Calculated properties

amorphous In-Zn oxide (In:Zn = 5:1), In atom (with a share of the trapped electrons; neighbours O at 2.06, 2.06, 2.15 and 2.41 Å; nearest metal In at 2.83 Å; 4.22 Å from the defect) at interstitial H (charge -1; as a hydroxyl; nearest metals In at 2.6 Å, In at 3.0 Å, In at 3.0 Å, In at 3.3 Å and In at 3.3 Å)
functional: r²SCAN
remark: not checked against measurements; a learned potential made the glass; the structure isn't a minimum in HSE06; it may ionize in a larger cell; metals trap two of the electrons, and in HSE06 such forms are almost never as stable as charge +1; includes a lasting rearrangement of the glass; without the cell's charged background, about 0.2 eV higher per unit of positive charge; with the core hole its sign may differ
In 1s BE shift (initial state only) vs. mean In BE of the defect-free film: 0.18 eV
defect-induced initial-state shift in the In 1s binding energy of the same atom: 0.16 eV

the reaction TiCl4* → TiCl3* + Cl* on Al-terminated Al3Ti(110) precovered with 7.1 CH3 per nm², 1.4 nm² cell
functional: optB88-vdW//rev-vdW-DF2
remark: the same calculation in rev-vdW-DF2 missed its lab check on clean surfaces' barriers; the layer has a lower arrangement that the search missed; the surface itself rearranges; the layer rearranges into a higher form than its reference, and a lower one may exist; the search may have missed a lower arrangement of the layer; the layer is metastable; getting through the layer probably has a higher barrier; only an estimate, as no saddle converged
E_a from the adsorbed reactant: 0.37 eV
energy of the activated complex relative to the reactant in the gas phase: -0.11 eV

diamond cubic Si (Fd-3m), Zn on Si's site next to interstitial Cr, net spin 4 μB at charge 0 and 5 μB at charge -1
functional: HISS
mass-weighted displacement ΔQ between charge states 0 and -1: 1.40 amu^½ Å
max. atomic displacement, 0/-1: 0.09 Å

Se-for-N substitution at a threefold N bonded to two Al and one Ga, close to the interface between Si₃N₄ and the polar faces of Al₀.₂₅Ga₀.₇₅N, 1.0 Å inside Al₀.₂₅Ga₀.₇₅N from interface 2, Si₃N₄/Al₀.₂₅Ga₀.₇₅N on the (0001̄) N face
functional: HISS
remark: one site in one model; shallow levels aren't counted; the carrier is trapped on other atoms nearby; its depth differs with its charge
charge state with minimum formation energy at the Al₀.₂₅Ga₀.₇₅N VBM: 2 e
most stable defect charge when the Fermi energy is at the bottom of the Al₀.₂₅Ga₀.₇₅N conduction band: 0.00 e

clean Ru(0001), band of the symmetric C-H stretch of CH3 bonded to Al (one mode per cell) at the reacting site after the step AlMe2(OiPr) → AlMe(OiPr)* + Me*, slab model with a cell area of 1.0 nm²
functional: GGA-PBEsol
remark: the product may have lower forms
mean length of the bonds involved in the stretch: 1.104 Å

a-In–Ga–Zn–O with cation ratio In:Ga:Zn = 1:3:6, O atom (neighbours Zn at 2.04 Å (which has 5 O), Zn at 2.07 Å (4 O), In at 2.08 Å (5 O), Zn at 2.15 Å (4 O); 2.41 Å from the defect) at an O vacancy (charge +2; the missing O was bonded to 1 In and 3 Zn; nearest metals Zn at 2.2 Å, Zn at 2.2 Å, Zn at 2.3 Å, In at 2.4 Å and Zn at 3.0 Å)
functional: LAK ΔSCF on r2SCAN geometries
remark: not checked against measurements; a learned potential made the glass; includes a lasting rearrangement of the glass; without the cell's charged background, about 0.2 eV higher per unit of positive charge
core-electron binding energy shift ΔCEBE of O 1s from the O mean in the defect-free film: 0.03 eV

ferroelectric orthorhombic HfO₂, tantalum–silicon defect pair (Ta_Hf–Si_Hf), charge -2, spin 1/2, about C1 symmetry, nucleus: Ta with 7 O at 1.99 to 2.34 Å, part of the defect and with the most spin
functional: r2SCAN on HSE06 geometries
remark: transition-metal guests' couplings missed their lab check; the electron may be partly the host's own; the orbital term is left out, and may be large; the isotropic part lacks core polarization; in a test radical the isotropic part was over 25% off the all-electron value
¹⁸¹Ta anisotropic hyperfine parameter b (A∥ = a + 2b): -63.2 MHz

amorphous gallium-zinc oxide (1:2 Ga:Zn), O atom (bonded to 1 Ga and 2 Zn; 2.95 Å from the defect) at an O vacancy holding two H (charge +2; as one H on metal and a hydroxyl; the missing O was bonded to 1 Ga and 3 Zn; nearest metals Ga at 1.7 Å, Zn at 2.1 Å, Zn at 2.3 Å, Zn at 2.9 Å and Ga at 3.4 Å)
functional: r²SCAN
remark: such values missed their lab check; a learned potential made the glass
¹⁷O NMR quadrupolar coupling parameter C_Q: 5.80 MHz
electric-field-gradient (EFG) asymmetry η: 0.39

the gas-phase ion-pair formation e⁻ + MoO2(NEtMe) → MoO2⁻ + NEtMe⁺ (rearranged) + e⁻
functional: CCSD(T)//ωB97X-D3(BJ)
remark: not checked against measurements; some of this molecule's thresholds have a large triples correction
thermodynamic threshold (T = 0 K): 7.21 eV

Sc/V co-substituted Pca2₁ ZrO₂ (Sc on 3.12% of cation sites, V on 3.12% of cation sites), cell relaxed to zero stress, single Zr₃₀ScVO₆₄ SQS, all units switched together through Pbcm, oxygen penetrating the cation planes
functional: r²SCAN
remark: not checked against measurements
ferroelectric switching barrier: 140.3 meV per formula unit
energy of the polarization-reversed state with respect to the starting state, for a fixed dopant arrangement: -1.1 meV per formula unit
half of the polarisation reversal 2P_s along the c-axis: 73.1 μC cm⁻²

rocksalt MgO with 2 Mg replaced by Zn in a supercell of 16 formula units, one quasi-random cell, stress-free, space group Fmmm, pseudocubic axes a ≤ b ≤ c
functional: LDA
remark: the same calculation in r2SCAN+rVV10 missed its lab check
polar soft-mode frequency ω_SM along a: 389 cm-1
soft-mode frequency along the b axis: 401 cm-1
soft-mode frequency along the c axis: 401 cm-1
relative contribution of the soft mode to the lattice dielectric constant along a: 0.14
Δε_soft/ε_ion along b: 0.39
soft-mode fraction of the ionic dielectric constant along c: 0.39

adsorbate-free (100) surface of Si₀.₅Ge₀.₅ with p(2×2)-ordered tilted dimers, C atom (bonded to 2 C and N) of intact adsorbed aniline, at a coverage of 0.82/nm²
functional: r2SCAN ΔSCF on r2SCAN+rVV10 geometries
remark: not checked against measurements; one random arrangement of the alloy; less sure, as electrons probably drifted into a level that the hole pulls down
C 1s BE shift from C bonded to N and 2 C in aniline vapor: 0.00 eV
final-state (screening) part of the C 1s shift (relative to C bonded to N and 2 C in gaseous aniline): -1.73 eV

gaseous W(CO)5(py), name: pentacarbonyl(pyridine)tungsten
functional: ωB97M-V//ωB97X-D3(BJ)
remark: not checked against measurements; far from the other functionals
vertical ionisation energy (VIE): 7.07 eV
adiabatic ionization energy: 6.86 eV

amorphous gallium-zinc oxide (2:1 Ga:Zn), Ga atom (bonded to 4 O and 1 H; to 5 O without the defect; 1.75 Å from the defect) at an O vacancy holding two H (charge +2; as one H on metal and a hydroxyl; the missing O was bonded to 2 Ga and 1 Zn; nearest metals Ga at 1.8 Å, Ga at 1.9 Å, Zn at 3.2 Å, Ga at 3.4 Å and Ga at 3.5 Å)
functional: r²SCAN
remark: such values missed their lab check; a learned potential made the glass
C_Q(⁷¹Ga): 16.8 MHz
electric-field-gradient (EFG) asymmetry η: 0.41

reaction Ni(CO)4(g) + Al(CH3)3(g) → NiAl(s) + 3/2 C2H6(g) + 4 CO(g)
functional: ωB97M-V with measured sublimation enthalpies and rev-vdW-DF2's formation energy of the solid
remark: this method missed its lab check
ΔH_rxn(298 K): -1.18 eV

β-Ga2O3 (C2/m), K on Ga's site, on the Ga site with 6 O neighbours at a mean 2.00 Å, net spin 1 μB at charge -1 and 0 μB at charge -2
functional: r²SCAN
remark: one charge is never the lowest (negative U); the host also self-traps holes; from an extrapolated curve; such barriers missed their lab check, and real ones can be far lower
classical hole-capture energy barrier from the crossing of the configuration-coordinate curves, initial charge -2: 0.08 eV